Calculated properties

Crystal & Space group & Case & Method & Remark & Result \\
\hline
C14 HfAl2 & P63/mmc & r2SCAN structure & r2SCAN + spin-orbit coupling & - & (ρ₀λ)_a, constant mean free path 46.4 ×10⁻¹⁶ Ω m²; ρ₀λ product along c (constant mean free path approximation) 48.9 ×10⁻¹⁶ Ω m²; ρλ product (constant mean free path, from the direction-averaged conductivity) 47.2 ×10⁻¹⁶ Ω m² \\
BeTa$_{2}$ & I4/mcm & - & DFT-PBEsol & not checked against measurements & (ρ₀λ)_a, constant mean free path 13.6 ×10⁻¹⁶ Ω m²; ρ₀λ product along c (constant mean free path approximation) 7.36 ×10⁻¹⁶ Ω m²; ρλ averaged over directions at constant λ 10.6 ×10⁻¹⁶ Ω m² \\
LaIrSi-type PtBaAs & - & structure optimized with r2SCAN & DFT-PBEsol & without dispersion, so weakly bound layers or chains may lie too far apart & ρ₀ × λ, isotropic constant electron mean free path 66.9 ×10⁻¹⁶ Ω m² \\
La$_{4}$C$_{5}$Cl$_{2}$ & C2/m & r2SCAN-relaxed structure, b < c < a & DFT-r2SCAN & - & ρλ product (constant mean free path, from the direction-averaged conductivity) 28.9 ×10⁻¹⁶ Ω m² \\
1T-Nb$_{2}$CS$_{2}$ & - & structure optimized with r2SCAN & r2SCAN + spin-orbit coupling & without dispersion, so weakly bound layers or chains may lie too far apart & (ρ₀λ)_a, constant mean free path 13.6 ×10⁻¹⁶ Ω m²; ρ₀λ product along c (constant mean free path approximation) 318 ×10⁻¹⁶ Ω m²; ρλ product (constant mean free path, from the direction-averaged conductivity) 20.0 ×10⁻¹⁶ Ω m² \\
In$_{2}$PdLi & Fm$\bar{3}$m & - & DFT-r2SCAN & not checked against measurements & ρ₀ × λ, isotropic constant electron mean free path 12.1 ×10⁻¹⁶ Ω m² \\
Ir$_{3}$Y$_{2}$Si$_{5}$ & Ibam & r2SCAN-optimized geometry with lattice parameters c < a < b & LAK & - & (ρ₀λ)_a, constant mean free path 35.6 ×10⁻¹⁶ Ω m²; ρ₀λ product along b (constant mean free path approximation) 31.0 ×10⁻¹⁶ Ω m²; ρ₀λ product along c (constant mean free path approximation) 23.6 ×10⁻¹⁶ Ω m²; ρλ product (constant mean free path, from the direction-averaged conductivity) 29.2 ×10⁻¹⁶ Ω m² \\
GaLa$_{3}$ & Pm$\bar{3}$m & structure optimized with r2SCAN & DFT-PBEsol & the lattice has imaginary phonons at 295 K in one or more functionals & ρ₀ × λ, isotropic constant electron mean free path 11.2 ×10⁻¹⁶ Ω m² \\
Zr5GaSn3 & P63/mcm & r2SCAN structure & DFT-r2SCAN & - & (ρ₀λ)_a, constant mean free path 35.4 ×10⁻¹⁶ Ω m²; ρ₀λ product along c (constant mean free path approximation) 12.6 ×10⁻¹⁶ Ω m²; ρλ product (constant mean free path, from the direction-averaged conductivity) 22.1 ×10⁻¹⁶ Ω m² \\
AlPtLa & Pnma & r²SCAN geometry, b < a < c setting & DFT-r2SCAN & - & (ρ₀λ)_a, constant mean free path 25.5 ×10⁻¹⁶ Ω m²; ρ₀λ product along b (constant mean free path approximation) 27.5 ×10⁻¹⁶ Ω m²; ρ₀λ product along c (constant mean free path approximation) 39.6 ×10⁻¹⁶ Ω m²; ρλ product (constant mean free path, from the direction-averaged conductivity) 29.8 ×10⁻¹⁶ Ω m² \\
InNi$_{2}$La$_{2}$ & Pbam & r2SCAN-optimized geometry with lattice parameters c < a < b & DFT-HSE06 & - & (ρ₀λ)_a, constant mean free path 34.5 ×10⁻¹⁶ Ω m²; ρ₀λ product along b (constant mean free path approximation) 28.0 ×10⁻¹⁶ Ω m²; ρ₀λ product along c (constant mean free path approximation) 15.1 ×10⁻¹⁶ Ω m²; ρλ product (constant mean free path, from the direction-averaged conductivity) 22.9 ×10⁻¹⁶ Ω m² \\
Ni$_{12}$Zr$_{2}$P$_{7}$ & P$\bar{6}$ & structure optimized with r2SCAN & DFT-PBEsol & - & (ρ₀λ)_a, constant mean free path 56.0 ×10⁻¹⁶ Ω m²; ρ₀λ product along c (constant mean free path approximation) 24.8 ×10⁻¹⁶ Ω m²; ρλ product (constant mean free path, from the direction-averaged conductivity) 39.4 ×10⁻¹⁶ Ω m² \\
Rh$_{3}$Nb & P6$_{3}$/mmc & structure optimized with r2SCAN & DFT-PBEsol & - & (ρ₀λ)_a, constant mean free path 9.96 ×10⁻¹⁶ Ω m²; ρ₀λ product along c (constant mean free path approximation) 8.14 ×10⁻¹⁶ Ω m²; ρλ product (constant mean free path, from the direction-averaged conductivity) 9.27 ×10⁻¹⁶ Ω m² \\
PtLi & P$\bar{6}$m2 & - & r2SCAN + spin-orbit coupling & not checked against measurements & (ρ₀λ)_a, constant mean free path 7.82 ×10⁻¹⁶ Ω m²; ρ₀λ product along c (constant mean free path approximation) 37.2 ×10⁻¹⁶ Ω m²; ρλ averaged over directions at constant λ 10.6 ×10⁻¹⁶ Ω m² \\
HfRh & Pm-3m & r2SCAN structure & LAK & the lattice has imaginary phonons at 295 K in one or more functionals & ρ₀ × λ, isotropic constant electron mean free path 6.24 ×10⁻¹⁶ Ω m² \\
In5Bi3 & I4/mcm & r2SCAN structure & DFT-r2SCAN & without dispersion, so weakly bound layers or chains may lie too far apart & (ρ₀λ)_a, constant mean free path 17.3 ×10⁻¹⁶ Ω m²; ρ₀λ product along c (constant mean free path approximation) 23.3 ×10⁻¹⁶ Ω m²; ρλ product (constant mean free path, from the direction-averaged conductivity) 18.9 ×10⁻¹⁶ Ω m² \\
LuNiSi2 & Cmcm & r2SCAN structure, axes a < c < b & DFT-r2SCAN & - & (ρ₀λ)_a, constant mean free path 13.1 ×10⁻¹⁶ Ω m²; ρ₀λ product along b (constant mean free path approximation) 19.5 ×10⁻¹⁶ Ω m²; ρ₀λ product along c (constant mean free path approximation) 12.0 ×10⁻¹⁶ Ω m²; ρλ product (constant mean free path, from the direction-averaged conductivity) 14.2 ×10⁻¹⁶ Ω m² \\
Rh$_{2}$LiSi$_{2}$ & P4/mbm & structure optimized with r2SCAN & DFT-HSE06 & - & (ρ₀λ)_a, constant mean free path 20.3 ×10⁻¹⁶ Ω m²; ρ₀λ product along c (constant mean free path approximation) 17.2 ×10⁻¹⁶ Ω m²; ρλ product (constant mean free path, from the direction-averaged conductivity) 19.2 ×10⁻¹⁶ Ω m² \\
ordered PtCd$_{0.5}$Zn$_{0.5}$ & P4/mmm & structure optimized with r2SCAN & DFT-HSE06 & - & (ρ₀λ)_a, constant mean free path 13.9 ×10⁻¹⁶ Ω m²; ρ₀λ product along c (constant mean free path approximation) 9.40 ×10⁻¹⁶ Ω m²; ρλ product (constant mean free path, from the direction-averaged conductivity) 12.0 ×10⁻¹⁶ Ω m² \\
Sr$_{2}$LiGe$_{3}$ & Fmmm & crystal structure from r²SCAN, cell edges a, b, c in order of increasing length & LAK & - & (ρ₀λ)_a, constant mean free path 62.0 ×10⁻¹⁶ Ω m²; ρ₀λ product along b (constant mean free path approximation) 171 ×10⁻¹⁶ Ω m²; ρ₀λ product along c (constant mean free path approximation) 102 ×10⁻¹⁶ Ω m²; ρλ product (constant mean free path, from the direction-averaged conductivity) 94.4 ×10⁻¹⁶ Ω m² \\
Be$_{2}$Nb$_{3}$ & P4/mbm & structure optimized with r2SCAN & r2SCAN + spin-orbit coupling & - & (ρ₀λ)_a, constant mean free path 10.9 ×10⁻¹⁶ Ω m²; ρ₀λ product along c (constant mean free path approximation) 7.51 ×10⁻¹⁶ Ω m²; ρλ product (constant mean free path, from the direction-averaged conductivity) 9.49 ×10⁻¹⁶ Ω m² \\
InRhLa & P$\bar{6}$2m & structure optimized with r2SCAN & DFT-PBEsol & - & (ρ₀λ)_a, constant mean free path 21.8 ×10⁻¹⁶ Ω m²; ρ₀λ product along c (constant mean free path approximation) 11.9 ×10⁻¹⁶ Ω m²; ρλ product (constant mean free path, from the direction-averaged conductivity) 17.1 ×10⁻¹⁶ Ω m² \\
CsCl-type AlSc & - & - & DFT-HSE06 & not checked against measurements & ρ₀ × λ, isotropic constant electron mean free path 19.6 ×10⁻¹⁶ Ω m² \\
L10 PtZn & P4/mmm & - & r2SCAN + spin-orbit coupling & not checked against measurements & (ρ₀λ)_a, constant mean free path 13.3 ×10⁻¹⁶ Ω m²; ρ₀λ product along c (constant mean free path approximation) 8.36 ×10⁻¹⁶ Ω m²; ρλ averaged over directions at constant λ 11.1 ×10⁻¹⁶ Ω m² \\